crystal & symmetry & case & functional & remark & static dielectric constant κ & expt. \\
\hline
Ca$_{4}$H$_{6}$BrCl & C2/m & under biaxial strain of -0.75% in the (010) plane & r²SCAN & - & 13 & - \\
In2PbBr2I2 & C2/m & - & GGA-PBEsol & - & 26 & - \\
LiYS2 & P-3m1 & - & SOGGA & - & 19 & - \\
MgCdS$_{2}$ & P1 & - & GGA-PBEsol & - & 9 & - \\
InSiS$_{3}$ & C2/m & - & r2SCAN+D3(BJ) & - & 10 & - \\
Zn$_{4}$Se$_{2}$STe & Cm & - & GGA-PBEsol & doubtful & 10 & - \\
CaSe$_{2}$ & C2/c & - & r2SCAN+D3(BJ)-ATM & doubtful & 18 & - \\
BaSnWO6 & P312 & on the lattice of SrSnWO6 & r²SCAN & - & 14 & - \\
InGaAl2N4 & R3m & - & r²SCAN & - & 10 & - \\
ZrTiGe$_{2}$O$_{8}$ & Immm & - & r²SCAN & doubtful: two programs disagree under PBEsol & 39 & - \\
Na$_{2}$MgZrSe$_{4}$ & P2/m & - & GGA-PBEsol & doubtful & 40 & - \\
Be4Si3CN8 & C2 & -3.6% uniaxial strain along [001] & r²SCAN & - & 8 & - \\
YSc$_{3}$O$_{8}$ & Cm & under biaxial strain of -0.8% in the (010) plane & GGA-PBEsol & - & 13 & - \\
Cs$_{2}$KI$_{3}$ & P$\bar{3}$m1 & - & GGA-PBEsol & - & 6 & - \\
CsKBrI & R3m & uniaxial strain ∥ [0001]: +2%, transverse dimensions constant & GGA-PBEsol & - & 6 & - \\
SrO2 & Cmcm & -3% uniaxial strain along [100] & DFT-LDA & - & 7 & - \\
Al5P3As2 & C2 & on the lattice of Ga5P3As2 & GGA-PBEsol & - & 11 & - \\
zircon-type BiVO$_{4}$ & - & - & r2SCAN+D3(BJ)-ATM & - & 45 & BiVO4 (C2/c): static permittivity = 68 (ceramic, microwave frequency) \\
CdMgSTe & Pmm2 & under biaxial strain of -1.5% in the (100) plane & GGA-PBEsol & doubtful & 9 & - \\
AuBO$_{2}$ & Fmmm & - & GGA-PBEsol & doubtful & 6 & - \\
KRbNaInF6 & F-43m & - & GGA-PBEsol & - & 19 & - \\
BaScGeF & P4/nmm & under biaxial strain of +1% in the (110) plane & r²SCAN & doubtful & 19 & - \\
Cs$_{6}$Au$_{2}$I$_{3}$Br & C2 & - & GGA-PBEsol & - & 6 & - \\
RbNa$_{4}$CuO$_{2}$Se & P4/mmm & lattice parameters set to KNa$_{4}$CuO$_{2}$Se values & r²SCAN & - & 8 & - \\
Mg4SiGeO8 & P3m1 & - & r2SCAN+D3(BJ) & - & 8 & - \\
Rb$_{2}$La$_{2}$SSe$_{3}$ & P3m1 & lattice parameters set to Cs$_{2}$La$_{2}$SSe$_{3}$ values & GGA-PBEsol & - & 14 & - \\
BeTe & F-43m & - & GGA-PBEsol & - & 9 & - \\
BaSrO4 & Pmmn & 2 + 2 superlattice & r2SCAN+D3(BJ)-ATM & - & 10 & - \\
RbMgH$_{2}$F & P4/mmm & uniaxial strain ∥ [110]: +2.25%, transverse dimensions constant & r²SCAN & - & 9 & - \\
Sr$_{2}$CaSSe$_{2}$ & C2/c & - & r²SCAN & - & 11 & - \\
NaNCO & R$\bar{3}$ & - & r²SCAN & - & 4 & - \\
LiZrIrPb & F$\bar{4}$3m & - & GGA-PBEsol & - & 30 & - \\